## Al1 Hf2 Si2 [Immm, #71], (010) in-plane biaxial strain of +1.6%, no out-of-plane cell relaxation
r²SCAN+SOC results
calculated energy gap: 0.0 eV

## Ir1 Ti3 Zr2 [R-3m, #166]
DFT-r2SCAN results
electron-phonon resistivity at 300 K: 58 μΩ-cm

## Ni1 Pt1 V6 [Pm-3, #200], fixed Ta6NiPt cell
PET-OMat-S (machine-learned potential) results
remark: without LO-TO splitting
highest Γ-point phonon frequency: 148 cm-1

## Mo2RuIr5Al4 [I4/mmm], +1.6% uniaxial strain along [100], other dimensions held
DFT-PBEsol results
remark: without LO-TO splitting
highest Γ-point phonon frequency: 379 cm-1

## C1 Ga1 Zr3 [Pm-3m, #221]
DFT-PBEsol results
orientationally averaged unscreened plasma frequency: 3.382 eV
bulk resistivity × MFP, directional mean: 17.96 10⁻¹⁶ Ω m²
ν_VRH: 0.263
longitudinal sound velocity v_l (polycrystalline): 6.205 km/s
v_t (polycrystal): 3.520 km/s
elastic Debye temperature θ_D: 446.7 K

## C3 Cl1 N1 [P21/m, #11]
HSE06+D3 results
lattice parameter a: 5.077 Å
b-axis length: 6.262 Å
cell parameter along the c axis: 5.992 Å
mass density: 1.498 g/cc
⟨d_NN⟩: 1.266 Å
lattice angle β of the conventional cell: 95.88 °

## PtTe [P63/mmc]
DFT-r2SCAN results
wavenumber of the lowest-lying optical phonon at the Brillouin zone centre (negative if imaginary): 33.88 cm-1

## Pd1 Rb2 S1 Se1 [Imm2, #44]
DFT-PBEsol results
wavenumber of the lowest-lying optical phonon at the Brillouin zone centre (negative if imaginary): 55.50 cm-1
average electronic part of the relative permittivity: 6.091
direction-averaged n(0): 2.468